Within r2SCAN, the (010) surface of Co3Ni7 (space group C2/m) (ending in Co3Ni7 over Co3Ni7) is found to have a shift of the outer Co atoms toward the vacuum, relative to the slab midplane of 0.00 Å and a shift of the outer Ni atoms toward the vacuum, relative to the slab midplane of -0.06 Å.

Within r2SCAN, a Bi2PrLi3(01-11) slab (space group P-3m1) (terminated by half a layer of Li, with Li and Bi beneath) is found to have a shift of the outer Li atoms toward the vacuum, relative to the slab midplane of -0.53 Å.